Sc4Ir3Sn (P4/mmm, No. 123) / DFT-PBEsol / G-modulus: 53 GPa / modulus of elasticity in tension: 143 GPa
CaNdRu2Al2B (I4mm, No. 107) / DFT-r2SCAN / G-modulus: 61 GPa / modulus of elasticity in tension: 147 GPa
Mn2Ga3Se6 (C2/m) / r²SCAN+rVV10 / G-modulus: 19 GPa / modulus of elasticity in tension: 48 GPa
Tl2Ba3O4 (R-3m, No. 166) / DFT-r2SCAN / G-modulus: 14 GPa / modulus of elasticity in tension: 38 GPa
NaSrRu3As3 (P4/nmm, No. 129) / r²SCAN+rVV10 / G-modulus: 39 GPa / modulus of elasticity in tension: 101 GPa
ordered HgAl2Ge0.5Si0.5As4 (Pm, No. 6) / r²SCAN+rVV10 / G-modulus: 38 GPa / modulus of elasticity in tension: 98 GPa
Ir2CuGa3 (C2, No. 5) / DFT-r2SCAN / G-modulus: 57 GPa / modulus of elasticity in tension: 155 GPa
Ni5Zn3Ga2 (C2/m) / DFT-r2SCAN / G-modulus: 63 GPa / modulus of elasticity in tension: 169 GPa
Na6LiAl3Ge2O12 (P2/m) / DFT-r2SCAN / G-modulus: 93 GPa / modulus of elasticity in tension: 227 GPa
Ca5YGe3 (Pnma, No. 62) / DFT-r2SCAN / G-modulus: 24 GPa / modulus of elasticity in tension: 60 GPa
Y2Zr5N8 (R-3m) / DFT-r2SCAN / G-modulus: 103 GPa / modulus of elasticity in tension: 264 GPa
TiTaCo3Ga (P3m1, No. 156) / DFT-r2SCAN / G-modulus: 107 GPa / modulus of elasticity in tension: 271 GPa
CuSbF6 (Fm-3m, No. 225) / DFT-r2SCAN / G-modulus: 16 GPa / modulus of elasticity in tension: 45 GPa
Ta3BeB5 (Amm2) / DFT-r2SCAN / G-modulus: 237 GPa / modulus of elasticity in tension: 561 GPa
ordered Sn0.1Si0.9 (P21, No. 4) / DFT-r2SCAN / G-modulus: 62 GPa / modulus of elasticity in tension: 150 GPa
Ac3CuSiSe7 (P63) / r²SCAN+rVV10 / G-modulus: 29 GPa / modulus of elasticity in tension: 73 GPa
Mo3Sb2O12 (Pbcn, No. 60) / DFT-r2SCAN / G-modulus: 9 GPa / modulus of elasticity in tension: 24 GPa
La5W2O12 (C2/m, No. 12) / r²SCAN+U / G-modulus: 60 GPa / modulus of elasticity in tension: 159 GPa
Cu4Te2SeCl (I-42m, No. 121) / r²SCAN+rVV10 / G-modulus: 15 GPa / modulus of elasticity in tension: 42 GPa
InGa3O6 (P-1) / DFT-r2SCAN / G-modulus: 68 GPa / modulus of elasticity in tension: 180 GPa
LiBaBO3 (P213) / DFT-r2SCAN / G-modulus: 19 GPa / modulus of elasticity in tension: 52 GPa
TiV2Tc2Co (Cmmm, No. 65) / DFT-r2SCAN / G-modulus: 105 GPa / modulus of elasticity in tension: 272 GPa
MgSc4Al6O16 (C2/m, No. 12) / DFT-r2SCAN / G-modulus: 82 GPa / modulus of elasticity in tension: 209 GPa
ordered Li2SrGe0.8Si0.2O4 (C2, No. 5) / DFT-r2SCAN / G-modulus: 55 GPa / modulus of elasticity in tension: 137 GPa
HgZn7S8 (P3m1) / r²SCAN+rVV10 / G-modulus: 31 GPa / modulus of elasticity in tension: 82 GPa
Zr3Ni2Si3 (Cmcm) / DFT-r2SCAN / G-modulus: 100 GPa / modulus of elasticity in tension: 250 GPa
CsSc26C20 (Fm-3m, No. 225) / DFT-r2SCAN / G-modulus: 56 GPa / modulus of elasticity in tension: 145 GPa
Na3Li2NbO4(O2) (C2/c, No. 15) / DFT-r2SCAN / G-modulus: 22 GPa / modulus of elasticity in tension: 57 GPa
AlCr4Te4 (I4/m) / DFT-r2SCAN / G-modulus: 15 GPa / modulus of elasticity in tension: 39 GPa
BaMn2Co4Ge2 (P4/mmm) / DFT-r2SCAN / G-modulus: 48 GPa / modulus of elasticity in tension: 120 GPa
Pr8O7Br8 (P-4m2) / r²SCAN+rVV10 / G-modulus: 34 GPa / modulus of elasticity in tension: 86 GPa
LiIn3Al2As4Te2 (P-4m2, No. 115) / r²SCAN+rVV10 / G-modulus: 23 GPa / modulus of elasticity in tension: 60 GPa